DFT results

DFT (r2SCAN) predicts that Fe<sub>3</sub>Pt<sub>2</sub>Ni in C2/m, #12 (under an applied pressure of 9 GPa) has a density of states within about 0.2 eV of the Fermi energy of 0.532 states/eV per atom, a spin polarization near E<sub>F</sub> of -49.57 % and a largest on-site spin moment of 3.124 μ_B. WC predicts that TiPt<sub>6</sub>Ge<sub>6</sub> in P6/mmm, #191 has a calculated energy band gap of 0.00 eV. HLE16 predicts that BaAl<sub>2</sub>GeO<sub>6</sub> in R-3, #148 (remark: doubtful) has a hole effective mass (harmonic mean over directions) of 2.690 m0. PET-OMat-S (machine-learned potential) predicts that Pb<sub>3</sub>HgTe<sub>4</sub> in P1, #1 (46% unlike-species pairs, P1 ordering) has a formation energy from the elements of -0.31 eV/atom.